Relaxed structures from a DFT study of the aqueous oxidation of the Ge-Ge bond of GeH-Ge at a corner of a ten-atom cage cut from germanium and capped with H, as on a (111) face (a cluster model of germanium) by H2O2; 3 further explicit waters, one-step oxidation

They can include metastable forms and fragments. Learned potentials proposed many of the starting structures.

The reactants' complex (10 Ge, 24 H and 5 O atoms, singlet), relaxed in B3LYP-D4 in a continuum of water:
39
pbc="F F F"
Ge -3.983 -1.627 -0.152
Ge -3.375 -0.608 -2.287
Ge -1.394 -1.73 -3.173
Ge 0.463 -1.485 -1.604
Ge -0.185 -2.529 0.504
Ge -2.135 -1.388 1.428
Ge -1.72 0.997 1.748
Ge -1.045 2.01 -0.367
Ge -2.898 1.764 -1.941
Ge 0.898 0.902 -1.342
O 5.086 1.32 1.604
O 4.518 2.366 0.788
O 1.962 0.007 2.634
O 3.742 -0.911 0.699
O 2.162 2.664 2.075
H -4.322 -3.126 -0.357
H -5.26 -0.956 0.414
H -4.55 -0.759 -3.291
H -1.702 -3.23 -3.414
H -1.013 -1.127 -4.549
H 1.728 -2.187 -2.169
H -0.547 -4.014 0.244
H 0.987 -2.534 1.514
H -2.524 -2.036 2.785
H -0.667 1.237 2.855
H -3.029 1.672 2.232
H -0.731 3.516 -0.151
H -4.161 2.482 -1.4
H -2.546 2.438 -3.291
H 1.162 1.511 -2.743
H 2.173 1.151 -0.509
H 4.673 0.501 1.233
H 3.645 2.544 1.24
H 1.083 -0.378 2.503
H 2.531 -0.415 1.952
H 3.356 -0.857 -0.19
H 4.148 -1.79 0.753
H 2.002 1.708 2.285
H 1.468 2.898 1.44

The products' complex (10 Ge, 24 H and 5 O atoms, singlet), relaxed in B3LYP-D4 in a continuum of water:
39
pbc="F F F"
Ge -3.666 -0.293 -1.704
Ge -2.09 -1.857 -0.688
Ge -1.994 -1.555 1.731
Ge -1.733 0.767 2.44
Ge -3.36 2.204 1.333
Ge -3.07 1.99 -1.078
Ge -0.776 2.495 -1.743
Ge 0.863 0.759 -1.181
Ge 0.071 -1.479 -1.747
Ge 0.495 1.653 1.988
O 4.077 1.016 0.794
O 1.286 0.734 0.612
O 4.662 -0.699 -1.374
O 1.969 -1.713 1.582
O 3.688 -2.938 -0.131
H -3.641 -0.463 -3.243
H -5.112 -0.594 -1.238
H -2.543 -3.315 -0.969
H -0.861 -2.426 2.332
H -3.314 -2.082 2.35
H -1.922 0.836 3.979
H -3.16 3.67 1.79
H -4.799 1.792 1.726
H -4.004 2.994 -1.807
H -0.71 2.601 -3.287
H -0.324 3.863 -1.179
H 2.227 1.092 -1.84
H 1.108 -2.558 -1.37
H -0.107 -1.526 -3.285
H 1.503 1.444 3.138
H 0.486 3.135 1.552
H 3.097 0.955 0.766
H 1.698 -0.839 1.201
H 4.359 0.443 0.047
H 3.967 -0.403 -1.982
H 1.136 -2.185 1.735
H 3.025 -2.534 0.488
H 3.156 -3.448 -0.76
H 4.308 -1.535 -0.978
